Computed values

Within r2SCAN, the Sc-Ni-Al compound Sc5NiAl4 [P4/mmm] is found to have a reflectivity at 450 nm of 50 %, a reflectivity at 550 nm of 55 %, a reflectivity at 633 nm of 58 % and a reflectivity at 650 nm of 58 %.